Computed values

compound & symmetry & method & result \\
\hline
Ni$_3$AlO$_3$N & Pm$\bar{3}$m, no. 221 & r²SCAN & D$_{calc}$ 6.26 g/cm^3; E$_{compound}$ − E$_{competing}$ phases 377 meV atom⁻¹; cohesion energy 4.95 eV per atom \\
MnFeAs & P$\bar{6}$2m, no. 189 & r2SCAN with spin-orbit coupling in second variation & μ$_{orb}$ of the most magnetic atom (r2SCAN) 0.015 Bohr magnetons \\